Computed values

ordered Zr₀.₇₅Ti₀.₂₅Rh(110) surface [P4/mmm], 4.4 Å slab by r²SCAN => surface formation energy 1.60 J/m2
MgCdSSe(110) surface [P4/mmm], 13.6 Å slab by r²SCAN+SOC => VBM depth below vacuum 5.05 eV
Li₇TaO₆ [R3], germanium substituting for tantalum, substituted fraction x = 1/4 by r²SCAN => a 5.507 angstrom, cell parameter along the c axis 14.44 angstrom, average distance from the impurity site to the 6 nearest atoms 1.928 angstrom, relative change in volume per atom -1.238 %
Ga5P2Sb3 [Imm2] by r²SCAN => electron effective mass m* 0.07 m₀